Calculated properties

[DFT-PBE] ordered YGa0.5Al0.5P2 (space group Cm) (remark: doubtful: it includes the strain energy of another functional's geometry): E_form = -0.68 eV per atom
[GFN1-xTB (tight binding)] ordered W0.5Mo0.5S2 (space group P-6m2), at 1.5 GPa: V/N = 16.9 Å^3/atom